Simulation summary

CaPb$_{2}$SnTe$_{3}$S (space group No. 6)
functional: AM05
remark: doubtful: it includes the strain energy of another functional's geometry
CaPb$_{2}$SnTe$_{4}$–CaPb$_{2}$SnS$_{4}$ mixing energy (P2/m endmembers as reference): 35.33 meV/atom